Computed values

* amorphous In-Ga-Zn oxide (In:Ga:Zn = 5:1:6), O atom (bonded to 1 In and 3 Zn at 1.91 to 2.06 Å), defect-free, quenched sample 5: r²SCAN (remark: such values missed their lab check; a learned potential made the glass) ¹⁷O quadrupole coupling constant (C_Q) -2.14 MHz, electric-field-gradient (EFG) asymmetry η 0.88
* amorphous In-Ga mixed oxide with a molar In-to-Ga ratio of 1:1, O atom (bonded to 2 In and 1 Ga; 2.73 Å from the defect) at interstitial H (charge -1; as a hydroxyl; nearest metals Ga at 2.4 Å, In at 2.7 Å, In at 2.8 Å, Ga at 3.0 Å and Ga at 3.1 Å): LAK on r2SCAN geometries (remark: such values missed their lab check; a learned potential made the glass; it may ionize in a larger cell; metals trap two of the electrons, and in HSE06 such forms are almost never as stable as charge +1) ¹⁷O quadrupole coupling constant (C_Q) 5.12 MHz
* amorphous In-Ga mixed oxide with a molar In-to-Ga ratio of 3:1, O atom (bonded to 2 In and 1 Ga at 1.89 to 2.21 Å), quenched, defect-free, sample ID 6: HSE06 on r2SCAN geometries (remark: such values missed their lab check; a learned potential made the glass) ¹⁷O quadrupole coupling constant (C_Q) 4.29 MHz
* amorphous In-Ga-Zn oxide (In:Ga:Zn = 2:1:3), O atom (bonded to 1 In and 2 Ga; 3.31 Å from the defect) at interstitial H (charge -1; as a hydroxyl; nearest metals Zn at 2.3 Å, Zn at 2.4 Å, Ga at 2.7 Å, Zn at 2.9 Å and Ga at 3.0 Å): r²SCAN (remark: such values missed their lab check; a learned potential made the glass; it may ionize in a larger cell; metals trap two of the electrons, and in HSE06 such forms are almost never as stable as charge +1) ¹⁷O quadrupole coupling constant (C_Q) 4.85 MHz, electric-field-gradient (EFG) asymmetry η 0.29
* amorphous Ga-Zn mixed oxide with a molar Ga-to-Zn ratio of 5:1, O atom (bonded to 3 Ga; 3.53 Å from the defect) at an O vacancy (charge 0; the missing O was bonded to 2 Ga and 1 Zn; nearest metals Zn at 1.6 Å, Ga at 1.7 Å, Ga at 1.7 Å, Ga at 3.2 Å and Ga at 3.7 Å): r²SCAN (remark: such values missed their lab check; a learned potential made the glass) ¹⁷O quadrupole coupling constant (C_Q) 4.98 MHz, electric-field-gradient (EFG) asymmetry η 0.02
* amorphous In-Ga-Zn-O (In:Ga:Zn = 2:1:2), O atom (bonded to 2 In and 1 Ga; 3.95 Å from the defect) at interstitial H (charge -1; as a hydroxyl; nearest metals In at 2.7 Å, Zn at 2.7 Å, Zn at 2.7 Å, Ga at 2.9 Å and Zn at 3.0 Å): HSE06 on r2SCAN geometries (remark: such values missed their lab check; a learned potential made the glass; metals trap two of the electrons, and in HSE06 such forms are almost never as stable as charge +1; includes a lasting rearrangement of the glass) ¹⁷O quadrupole coupling constant (C_Q) 4.05 MHz
* amorphous In-Ga-Zn oxide (In:Ga:Zn = 2:3:1), O atom (bonded to 2 In and 1 Ga at 1.83 to 2.21 Å), defect-free, quenched sample 3: HSE06 on r2SCAN geometries (remark: such values missed their lab check; a learned potential made the glass) ¹⁷O quadrupole coupling constant (C_Q) -4.20 MHz
* amorphous In-Zn mixed oxide with a molar In-to-Zn ratio of 1:5, O atom (bonded to 1 In and 2 Zn; to 4 Zn without the defect; 1.76 Å from the defect) at an O vacancy (charge +2; the missing O was bonded to 2 In and 2 Zn; nearest metals In at 2.2 Å, Zn at 2.2 Å, In at 2.4 Å, Zn at 2.5 Å and Zn at 3.2 Å): r²SCAN (remark: such values missed their lab check; a learned potential made the glass; the structure isn't a minimum in HSE06; the sign means little, as η is near 1) ¹⁷O quadrupole coupling constant (C_Q) 3.11 MHz, electric-field-gradient (EFG) asymmetry η 0.90
* amorphous In-Ga-Zn-O (In:Ga:Zn = 5:1:3), O atom (bonded to 3 In; 2.94 Å from the defect) at an O vacancy with one H 2.5 Å away (charge -1; as H on metal; the missing O was bonded to 2 In, 1 Ga and 1 Zn; the metals nearest to the vacant site are In at 1.8 Å, In at 1.9 Å, In at 2.7 Å, In at 3.3 Å and Ga at 3.6 Å): HSE06 on r2SCAN geometries (remark: such values missed their lab check; a learned potential made the glass; it may ionize in a larger cell; metals trap two of the electrons, and in HSE06 such forms are almost never as stable as charge +1) ¹⁷O quadrupole coupling constant (C_Q) 5.80 MHz
* amorphous In-Ga oxide (In:Ga = 1:2), O atom (bonded to 2 In and 1 Ga at 1.80 to 2.29 Å), defect-free, quenched sample 6: HSE06 on r2SCAN geometries (remark: such values missed their lab check; a learned potential made the glass) ¹⁷O quadrupole coupling constant (C_Q) -4.47 MHz
* amorphous In-Ga-Zn-O (In:Ga:Zn = 1:4:1), O atom (bonded to 3 Ga; 3.94 Å from the defect) at an O vacancy holding two H (charge +2; as one H on metal and a hydroxyl; the missing O was bonded to 1 In, 1 Ga and 1 Zn; nearest metals Ga at 2.1 Å, Zn at 2.2 Å, In at 2.7 Å, Ga at 2.8 Å and Zn at 3.1 Å): LAK on r2SCAN geometries (remark: such values missed their lab check; a learned potential made the glass) ¹⁷O quadrupole coupling constant (C_Q) 5.73 MHz
* amorphous In-Ga mixed oxide with a molar In-to-Ga ratio of 2:1, O atom (bonded to 2 In and 1 Ga at 1.81 to 2.14 Å), quenched, defect-free, sample ID 7: r²SCAN (remark: such values missed their lab check; a learned potential made the glass) ¹⁷O quadrupole coupling constant (C_Q) 5.69 MHz, electric-field-gradient (EFG) asymmetry η 0.49
* amorphous In-Ga-Zn-O (In:Ga:Zn = 3:2:1), O atom (bonded to 2 In and 1 Ga at 1.88 to 2.15 Å), quenched, defect-free, sample ID 5: r²SCAN (remark: such values missed their lab check; a learned potential made the glass) ¹⁷O quadrupole coupling constant (C_Q) 5.61 MHz, electric-field-gradient (EFG) asymmetry η 0.27
* amorphous Ga-Zn mixed oxide with a molar Ga-to-Zn ratio of 1:1, O atom (bonded to 1 Ga and 3 Zn; 3.60 Å from the defect) at interstitial H (charge -1; as a hydroxyl; nearest metals Zn at 2.2 Å, Ga at 2.5 Å, Zn at 2.5 Å, Zn at 2.7 Å and Ga at 3.0 Å): LAK on r2SCAN geometries (remark: such values missed their lab check; a learned potential made the glass; metals trap two of the electrons) ¹⁷O quadrupole coupling constant (C_Q) 4.02 MHz
* amorphous In-Ga-Zn-O (In:Ga:Zn = 1:1:2), O atom (bonded to 2 In and 2 Zn; 3.02 Å from the defect) at an O vacancy with one H 3.7 Å away (charge -1; as H on metal; the missing O was bonded to 2 Ga and 1 Zn; the metals nearest to the vacant site are Zn at 1.4 Å, In at 1.9 Å, Zn at 2.3 Å, Ga at 3.0 Å and Zn at 3.3 Å): r²SCAN (remark: such values missed their lab check; a learned potential made the glass; metals trap two of the electrons, and in HSE06 such forms are almost never as stable as charge +1) ¹⁷O quadrupole coupling constant (C_Q) -2.65 MHz, electric-field-gradient (EFG) asymmetry η 0.24
* amorphous Ga-Zn oxide (Ga:Zn = 1:5), O atom (bonded to 4 Zn; 2.90 Å from the defect) at interstitial H (charge -1; as H on metal; nearest metals Zn at 1.7 Å, Ga at 1.8 Å, Zn at 2.2 Å, Zn at 3.0 Å and Zn at 3.1 Å): HSE06 on r2SCAN geometries (remark: such values missed their lab check; a learned potential made the glass; usually not the lowest form at this charge) ¹⁷O quadrupole coupling constant (C_Q) 1.38 MHz
* amorphous In-Zn mixed oxide with a molar In-to-Zn ratio of 2:1, O atom (bonded to 3 In and 1 Zn; 3.81 Å from the defect) at interstitial H (charge +1; as a hydroxyl; nearest metals Zn at 2.4 Å, In at 2.6 Å, In at 2.8 Å, In at 2.8 Å and In at 3.4 Å): LAK on r2SCAN geometries (remark: such values missed their lab check; a learned potential made the glass; includes a lasting rearrangement of the glass) ¹⁷O quadrupole coupling constant (C_Q) 1.55 MHz
* amorphous In-Ga-Zn-O (In:Ga:Zn = 1:2:1), O atom (neighbours In at 2.14 Å (which has 5 O), In at 2.17 Å (6 O), Zn at 2.18 Å (5 O), In at 2.19 Å (6 O); 2.9 Å from the defect) at an O vacancy holding one H (charge +1; as H on metal; the missing O was bonded to 1 In and 2 Ga; nearest metals Ga at 1.7 Å, In at 2.7 Å, Ga at 2.9 Å, Ga at 3.0 Å and Zn at 3.1 Å): LAK on r2SCAN geometries (remark: such values missed their lab check; a learned potential made the glass) ¹⁷O quadrupole coupling constant (C_Q) -3.09 MHz, electric-field-gradient (EFG) asymmetry η 0.87
* amorphous Ga-Zn oxide (Ga:Zn = 1:2), O atom (neighbours Zn at 1.89 Å (which has 4 O), Zn at 1.92 Å (4 O), Zn at 1.94 Å (3 O), Zn at 2.14 Å (4 O); 3.03 Å from the defect) at interstitial H (charge -1; as H on metal; nearest metals Zn at 1.6 Å, Zn at 2.0 Å, Zn at 2.7 Å, Zn at 2.9 Å and Zn at 3.0 Å): r²SCAN (remark: such values missed their lab check; a learned potential made the glass; usually not the lowest form at this charge; includes a lasting rearrangement of the glass; the sign means little, as η is near 1) ¹⁷O quadrupole coupling constant (C_Q) -3.42 MHz, electric-field-gradient (EFG) asymmetry η 0.92
* amorphous In-Ga-Zn-O (In:Ga:Zn = 3:1:1), O atom (bonded to 2 In and 2 Zn; to 2 In and 1 Zn without the defect; 2.44 Å from the defect) at an O vacancy holding one H (charge +1; as H on metal; the missing O was bonded to 2 In and 2 Zn; nearest metals Zn at 1.5 Å, In at 2.2 Å, In at 2.3 Å, Zn at 2.3 Å and Zn at 3.4 Å): HSE06 on r2SCAN geometries (remark: such values missed their lab check; a learned potential made the glass) ¹⁷O quadrupole coupling constant (C_Q) 3.20 MHz
* amorphous In-Zn mixed oxide with a molar In-to-Zn ratio of 1:1, O atom (bonded to 2 In and 2 Zn; 2.83 Å from the defect) at an O vacancy holding one H (charge +1; as H on metal; the missing O was bonded to 1 In and 2 Zn; nearest metals Zn at 1.8 Å, Zn at 1.9 Å, In at 2.4 Å, In at 3.4 Å and Zn at 3.5 Å): r²SCAN (remark: such values missed their lab check; a learned potential made the glass) ¹⁷O quadrupole coupling constant (C_Q) -2.17 MHz, electric-field-gradient (EFG) asymmetry η 0.75
* amorphous In-Ga-Zn-O (In:Ga:Zn = 1:3:2), O atom (neighbours Ga at 1.80 Å (which has 5 O), Zn at 2.00 Å (5 O), In at 2.12 Å (5 O); 3.04 Å from the defect) at an O vacancy (charge +2; the missing O was bonded to 2 Ga and 1 Zn; nearest metals Ga at 1.9 Å, Zn at 2.1 Å, Ga at 2.6 Å, Ga at 3.2 Å and Zn at 3.3 Å): LAK on r2SCAN geometries (remark: such values missed their lab check; a learned potential made the glass) ¹⁷O quadrupole coupling constant (C_Q) 5.78 MHz, electric-field-gradient (EFG) asymmetry η 0.67
* amorphous In-Ga-Zn-O (In:Ga:Zn = 10:1:1), O atom (bonded to 3 In at 2.09 to 2.24 Å), quenched, defect-free, sample ID 5: r²SCAN (remark: such values missed their lab check; a learned potential made the glass) ¹⁷O quadrupole coupling constant (C_Q) 3.17 MHz, electric-field-gradient (EFG) asymmetry η 0.61
* a-Ga₂O₃, O atom (bonded to 3 Ga; 2.29 Å from the defect) at an O vacancy (charge +2; the missing O was bonded to 3 Ga; nearest metals Ga at 2.4 Å, Ga at 2.5 Å, Ga at 2.7 Å, Ga at 3.1 Å and Ga at 3.7 Å): LAK on r2SCAN geometries (remark: such values missed their lab check; a learned potential made the glass; includes a lasting rearrangement of the glass) ¹⁷O quadrupole coupling constant (C_Q) 5.11 MHz
* amorphous In-Zn mixed oxide with a molar In-to-Zn ratio of 5:1, O atom (bonded to 3 In and 1 Zn at 2.01 to 2.50 Å), quenched, defect-free, sample ID 7: HSE06 on r2SCAN geometries (remark: such values missed their lab check; a learned potential made the glass) ¹⁷O quadrupole coupling constant (C_Q) 2.98 MHz
* amorphous In-Zn oxide (In:Zn = 1:2), O atom (bonded to 1 In and 4 Zn; 3.13 Å from the defect) at an O vacancy (charge 0; the missing O was bonded to 2 In and 2 Zn; nearest metals Zn at 1.7 Å, In at 2.1 Å, In at 2.1 Å, Zn at 2.7 Å and Zn at 3.3 Å): LAK on r2SCAN geometries (remark: such values missed their lab check; a learned potential made the glass; it may ionize in a larger cell; the sign means little, as η is near 1) ¹⁷O quadrupole coupling constant (C_Q) -1.49 MHz
* amorphous In-Ga mixed oxide with a molar In-to-Ga ratio of 1:5, O atom (bonded to 3 Ga; 1.98 Å from the defect) at an O vacancy with two H 4.2 and 7.2 Å away (charge +2; as one H on metal and a hydroxyl; the missing O was bonded to 3 Ga; the metals nearest to the vacant site are Ga at 1.9 Å, Ga at 2.2 Å, Ga at 2.3 Å, Ga at 3.0 Å and Ga at 3.0 Å): HSE06 on r2SCAN geometries (remark: such values missed their lab check; a learned potential made the glass) ¹⁷O quadrupole coupling constant (C_Q) 6.08 MHz
* amorphous In-Ga-Zn-O (In:Ga:Zn = 3:1:2), O atom (bonded to 3 In and 1 Zn; 2.62 Å from the defect) at an O vacancy holding two H (charge +2; as one H on metal and a hydroxyl; the missing O was bonded to 4 In; nearest metals In at 2.1 Å, In at 2.3 Å, In at 2.3 Å, In at 2.6 Å and Ga at 3.5 Å): HSE06 on r2SCAN geometries (remark: such values missed their lab check; a learned potential made the glass) ¹⁷O quadrupole coupling constant (C_Q) -3.18 MHz
* amorphous In-Ga-Zn oxide (In:Ga:Zn = 4:1:1), O atom (bonded to 4 In; to 3 In without the defect; 3.32 Å from the defect) at an O vacancy holding one H (charge -1; as H on metal; the missing O was bonded to 4 In; nearest metals In at 1.6 Å, In at 2.0 Å, In at 2.3 Å, In at 2.7 Å and In at 3.8 Å): r²SCAN (remark: such values missed their lab check; a learned potential made the glass; it may ionize in a larger cell; metals trap two of the electrons, and in HSE06 such forms are almost never as stable as charge +1) ¹⁷O quadrupole coupling constant (C_Q) 2.52 MHz, electric-field-gradient (EFG) asymmetry η 0.59
* amorphous InGaZnO4 of low density (5.24 g/cm³), O atom (bonded to 1 Ga and 3 Zn; to 1 Ga and 2 Zn without the defect; 2.57 Å from the defect) at an O vacancy with one H 2.6 Å away (charge -1; as H on metal; the missing O was bonded to 2 In and 2 Zn; the metals nearest to the vacant site are In at 1.6 Å, In at 2.0 Å, Zn at 2.2 Å, Zn at 2.3 Å and Ga at 3.4 Å): r²SCAN (remark: such values missed their lab check; a learned potential made the glass; metals trap two of the electrons, and in HSE06 such forms are almost never as stable as charge +1) ¹⁷O quadrupole coupling constant (C_Q) 3.89 MHz, electric-field-gradient (EFG) asymmetry η 0.54
* amorphous In2O3, O atom (bonded to 4 In; 3.07 Å from the defect) at an O vacancy (charge 0; the missing O was bonded to 4 In; nearest metals In at 2.0 Å, In at 2.1 Å, In at 2.3 Å, In at 2.8 Å and In at 3.4 Å): LAK on r2SCAN geometries (remark: such values missed their lab check; a learned potential made the glass; the structure isn't a minimum in HSE06; it may ionize in a larger cell) ¹⁷O quadrupole coupling constant (C_Q) 1.74 MHz
* amorphous In-Ga-Zn-O (In:Ga:Zn = 1:3:6), O atom (bonded to 1 In, 1 Ga and 1 Zn; 3.78 Å from the defect) at an O vacancy holding one H (charge +1; as H on metal; the missing O was bonded to 3 In and 1 Zn; nearest metals In at 2.2 Å, In at 2.5 Å, Zn at 2.5 Å, In at 2.5 Å and In at 3.0 Å): r²SCAN (remark: such values missed their lab check; a learned potential made the glass) ¹⁷O quadrupole coupling constant (C_Q) 4.55 MHz, electric-field-gradient (EFG) asymmetry η 0.86